Calculated properties

According to r²SCAN, In3Mg2Sb4Cl in I-4m2 has an average electron effective mass of 0.05 m_0.
At the r²SCAN+rVV10 level, LiYAg2P2 in P-3m1 shows an average electron effective mass of 0.23 m_0.
At the r²SCAN+rVV10 level, InHg2Se3I in P1 shows an average electron effective mass of 0.14 m_0.
At the r²SCAN+rVV10 level, monoclinic TiLi2O3 shows an average electron effective mass of 2.16 m_0.